Computed values

formula	system	method	remark	total ionisation cross section σ_ion for 100 eV electrons [Å²]	total ionisation cross section σ_ion for 200 eV electrons [Å²]	total ionisation cross section σ_ion for 500 eV electrons [Å²]	total ionisation cross section σ_ion for 1000 eV electrons [Å²]
gaseous AlO2	name: aluminium dioxide	binary-encounter-Bethe (BEB) theory on Hartree-Fock orbitals with an ωB97M-V threshold	not checked against measurements	5.46	4.55	2.78	1.71
gaseous TaF5(NMe3)	name: pentafluoro(trimethylamine)tantalum	binary-encounter-Bethe (BEB) theory on Hartree-Fock orbitals with an ωB97M-V threshold	not checked against measurements; Hartree-Fock's electronic state may differ from DFT's	16.8	14.9	9.54	6.00
gaseous HfCl4(PH3)	name: tetrachloro(phosphine)hafnium	binary-encounter-Bethe (BEB) theory on Hartree-Fock orbitals with an ωB97M-V threshold	not checked against measurements; Hartree-Fock's electronic state may differ from DFT's	19.0	14.7	8.47	5.09
gaseous InCl3(PH3)	name: trichloro(phosphine)indium	binary-encounter-Bethe (BEB) theory on Hartree-Fock orbitals with an ωB97M-V threshold	not checked against measurements	16.4	12.9	7.56	4.60
gaseous SiH2ClBr	name: bromochlorosilane	binary-encounter-Bethe (BEB) theory on Hartree-Fock orbitals with an ωB97M-V threshold	not checked against measurements	10.0	7.56	4.25	2.53
gaseous RuH2F2	name: difluorodihydridoruthenium	binary-encounter-Bethe (BEB) theory on Hartree-Fock orbitals with an ωB97M-V threshold	not checked against measurements; Hartree-Fock's electronic state may differ from DFT's	6.90	6.16	4.00	2.53
gaseous ZnMe(OAc)	name: (acetato)(methyl)zinc	binary-encounter-Bethe (BEB) theory on Hartree-Fock orbitals with an ωB97M-V threshold	not checked against measurements	12.1	10.4	6.60	4.18
gaseous BCl2Br	name: bromodichloroborane	binary-encounter-Bethe (BEB) theory on Hartree-Fock orbitals with an ωB97M-V threshold	not checked against measurements	10.7	8.25	4.71	2.82
gaseous TaF4(NHtBu)	name: (tert-butylamido)tetrafluorotantalum	binary-encounter-Bethe (BEB) theory on Hartree-Fock orbitals with an ωB97M-V threshold	not checked against measurements; Hartree-Fock's electronic state may differ from DFT's	18.3	15.8	9.93	6.20
gaseous W(tBu)F5	name: (tert-butyl)pentafluorotungsten	binary-encounter-Bethe (BEB) theory on Hartree-Fock orbitals with an ωB97M-V threshold	not checked against measurements; Hartree-Fock's electronic state may differ from DFT's	17.3	15.2	9.65	6.06
gaseous Ga(CH2SiMe3)Cl2	name: dichloro(trimethylsilylmethyl)gallium	binary-encounter-Bethe (BEB) theory on Hartree-Fock orbitals with an ωB97M-V threshold	not checked against measurements	21.9	17.2	10.2	6.20